pristine ruthenium (0001) substrate, Ru atom (bonded to 6 C, and to 3 Ru of the surface) of intact adsorbed (2,4-dimethylpentadienyl)(ethylcyclopentadienyl)ruthenium, 0.99 nm⁻² coverage; RPBE ΔSCF on r²SCAN+rVV10 geometries (remark: not checked against measurements; partly dissociated, with a bond stretched by over 18%; less sure for a transition metal in a compound); core-level Ru 3d5/2 binding-energy shift (relative to Ru bonded to 10 C in gaseous Ru(EtCp)(dmpd), after adding the adsorbate-free surface's work function): -0.86 eV
bixbyite In2O3 in Ia-3, interstitial F, charge -1, no free-carrier scattering; r²SCAN + T-matrix and Boltzmann transport (remark: this method missed its lab check on dopants that give free carriers; the defect's scattering is probably a little low); threshold defect concentration (lowering the lattice thermal conductivity at 300 K by 10%): 1.7e+20 cm⁻³
dissociation of adsorbed RhCl(PF₃)₂ into adsorbed Rh(PF₃)₂ and Cl on Rh(211); r²SCAN+rVV10//rev-vdW-DF2 (remark: the same calculation in rev-vdW-DF2 missed its lab check; a bond is so stretched that an adsorbate may be little more than its pieces; it probably has a faster way to split; the slab's lower magnetic state isn't used); activation barrier from the adsorbed reactant: 0.07 eV
alpha-quartz SiO₂, substitutional Fe on the Si site, lowest-energy structure taken separately for each charge; HSE06 (remark: the supercell may bias an open shell's anisotropy; not checked against measurements); transition level above the valence band top at a hydrostatic volume change of -1.5% (0/-1): 2.285 eV; transition level above the valence band top at a hydrostatic volume change of +1.5% (0/-1): 2.234 eV; transition level above the valence band top at -2% biaxial strain in the (001) plane (0/-1): 2.356 eV; transition level above the valence band top at +2% biaxial strain in the (001) plane (0/-1): 2.143 eV; transition level above the valence band top at -1% strain under uniaxial stress along [100] in the most favourable orientation (0/-1): 2.274 eV; transition level above the valence band top at +1% strain under uniaxial stress along [100] in the most favourable orientation (0/-1): 2.219 eV
Al₂O₃(0001) (α phase, clean surface), Si atom (in Br3Si; bonded to 3 Br, and to 3 O and Al of the surface) of reacted SiBr4 (split into Br3Si (on Al and O) and Br (on Al)), 0.73 nm⁻² coverage; PBEsol ΔSCF on r²SCAN+rVV10 geometries (remark: its lab check passed, but had no case like this; other products may be lower); core-level Si 2p3/2 binding energy (from the vacuum level of the adsorbate-free surface, calibrated to one measured line): 108.51 eV
single Bi atom adsorbed on monolayer MoS₂; transition-state theory on rev-vdW-DF2 with r²SCAN+rVV10's prefactor (remark: the same calculation in r2SCAN+rVV10 missed its lab check on barriers; only a scale, as the barrier is under 3 kT); rate per path of hopping in the easiest direction (25 °C): 1.1e+11 s⁻¹; rate per path of hopping in the easiest direction (100 °C): 1.5e+11 s⁻¹; rate per path of hopping in the easiest direction (250 °C): 2.1e+11 s⁻¹; rate per path of hopping in the easiest direction (400 °C): 2.6e+11 s⁻¹
first transition state in the aqueous cleavage of the Si-Si bond of SiH2(OH)-SiF3 (a cluster model of silicon) by OH⁻, 3 further explicit waters, etchant at 1 mol/L, associative path; at this point: Si-O forms and 2 H transfers; ωB97M-V/SMD//B3LYP-D4; Si-Si Wiberg bond order (bond to the leaving group): 0.81; intrinsic atomic orbital charge on the central Si: 0.90 e; intrinsic atomic orbital charge on the leaving Si: 1.54 e; Si-O Wiberg bond order (forming bond): 0.23
the reaction WO(CH3)F3* + H* → WOF3* + CH4* on W(110); RPBE//rev-vdW-DF2; activation barrier from the separately adsorbed reactants: 1.09 eV
fifth intermediate in the aqueous oxidation of the Ge-Si bond of Ge(OH)2F-SiH3 (a cluster model of SiGe) by HO2⁻, 3 further explicit waters, etchant at 1 mol/L, multistep oxidation; at this point: with the bond broken and nothing in its place; ωB97M-V/SMD//B3LYP-D4; intrinsic atomic orbital charge on the central Ge: 0.85 e; intrinsic atomic orbital charge on the leaving Si: 1.03 e
Al(CH₃) on Al/Sc-terminated Al₃Sc(111) with 13.8 preadsorbed Al atoms/nm², slab cell with a surface area of 1.16 nm²; rev-vdW-DF2 (remark: this method missed its lab check on clean surfaces); formation energy (against Al(s), CH4(g) and H2(g)): 0.32 eV; change in adsorption energy from the clean surface (positive if weaker): 0.25 eV
the reaction N(CH3)2* → CH3NCH2* + H* on Si-terminated tetragonal WSi2(112); harmonic transition-state theory on rev-vdW-DF2 (remark: this method missed its lab check on barriers); log10 of the forward rate constant in s⁻¹ (200 °C): 1.3; log10 of the forward rate constant in s⁻¹ (300 °C): 3.2; log10 of the forward rate constant in s⁻¹ (400 °C): 4.6
amorphous InGaZnO4, O atom (neighbours In at 2.16 Å (which has 4 O), Zn at 2.16 Å (5 O), In at 2.17 Å (5 O), In at 2.37 Å (6 O); 2.69 Å from the defect) at an O vacancy holding one H (charge +1; as H on metal; the missing O was bonded to 3 In and 1 Zn; nearest metals Zn at 1.9 Å, In at 2.0 Å, In at 2.4 Å, In at 2.4 Å and Ga at 3.5 Å); HSE06 ΔSCF on r²SCAN geometries (remark: not checked against measurements; a learned potential made the glass; without the cell's charged background, about 0.2 eV higher per unit of positive charge); core-level O 1s binding-energy shift (relative to its element's mean in the defect-free film): 0.21 eV
amorphous In-Zn oxide (In:Zn = 1:1), Zn atom (bonded to 4 O; 2.01 Å from the defect) at an O vacancy (charge +2; the missing O was bonded to 1 In and 3 Zn; nearest metals Zn at 2.0 Å, Zn at 2.2 Å, Zn at 2.5 Å, In at 2.6 Å and Zn at 3.4 Å); LAK on r²SCAN geometries (remark: such values missed their lab check; a learned potential made the glass); quadrupole coupling C_Q of ⁶⁷Zn: -21.2 MHz
Mo(acac)2(ads) on Mo(321), acac: acetylacetonate; r²SCAN+rVV10//rev-vdW-DF2 (remark: the same calculation in rev-vdW-DF2 missed its lab check); formation energy (against Mo(s), CH4(g), H2O(g) and H2(g)): 5.90 eV
a-TiO₂ slab with 4.1 surface OH per nm², reaction O-H* + HfCl4 → O-HfCl3* + HCl at a full inhibitor layer of ethanol (bound by EtOH + OH* → C2H5O* + H2O; 4.1 per nm²), less one molecule per cell,, 1.46 nm² surface unit cell, gas-phase pressure of 10 Pa; transition-state theory on r²SCAN+rVV10 (remark: not checked against measurements; from a constrained structure, not a true saddle; one patch of a glass that a learned potential made; the products lie above the transition state; with estimated vibrations); Arrhenius activation energy of the reaction from the adsorbed state (250 °C): 0.93 eV; log10 of the prefactor of the reaction from the adsorbed state in s⁻¹ (250 °C): 13.1; log10 of the rate constant of the reaction from the adsorbed state in s⁻¹ (250 °C): 4.1; log10 of the reaction probability per collision (250 °C): 0.0
clean (111) surface of platinum, reaction HfCpCl3 → Hf(C5H5)Cl2* + Cl* (HfCpCl3 = trichloro(cyclopentadienyl)hafnium), 1.07 nm² surface unit cell, gas-phase pressure of 10 Pa; transition-state theory on rev-vdW-DF2//r²SCAN+rVV10 (remark: this method missed its lab check on sticking probabilities; its electronic state is in doubt); log10 of the rate constant of the reaction from the adsorbed state in s⁻¹ (250 °C): 10.6